{"compound": "Ge-Sn bond breaking by F⁻(aq) in GeSn modeled as a Ge(OH)3-SnH3 cluster", "system": "3 additional explicit waters, etchant concentration 1 mol/L, associative mechanism, alternative to the lowest-energy path located", "method": "PBE0-D3(BJ)/SMD//B3LYP-D4", "remark": "this method missed its lab check", "Gibbs energy of activation at 25 °C taken as the largest increase from the reactants or any preceding minimum [kJ mol⁻¹]": 121.8}
{"compound": "the aqueous cleavage of the Ge-O bond of Ge(OH)3-OGe(OH)3 (a cluster model of GeO2) by F⁻", "system": "3 further explicit waters, etchant at 1 mol/L, associative path", "method": "ωB97M-V/C-PCM//B3LYP-D4", "remark": "this method missed its lab check", "Gibbs energy of activation at 25 °C taken as the largest increase from the reactants or any preceding minimum [kJ mol⁻¹]": 62.3, "decadic logarithm of the Eyring–Polanyi rate per bond in s⁻¹ at 25 °C with etchant at 1 mol dm⁻³": 1.9}